Calculations on Ag3Pd2Sn [C2] (at 2.5 GPa) with DFT (r2SCAN) yield an a-axis length of 8.663 Å, a lattice parameter b of 5.076 Å, a unit cell dimension c of 5.539 Å, a D<sub>calc</sub> of 10.83 g/cm^3, a ⟨d<sub>NN</sub>⟩ of 2.788 Å and a shortest bond length from Pd to its first coordination sphere of 2.777 Å. Calculations on PtAg [R-3m] (+1% biaxial strain in the (0001) plane) with DFT (r2SCAN) yield an a-axis length of 2.825 Å, a unit cell dimension c of 28.17 Å, a D<sub>calc</sub> of 15.50 g/cm^3, a ⟨d<sub>NN</sub>⟩ of 2.825 Å, a shortest bond length from Ag to its first coordination sphere of 2.825 Å and a distance from Ag to its farthest first-shell neighbor of 2.895 Å.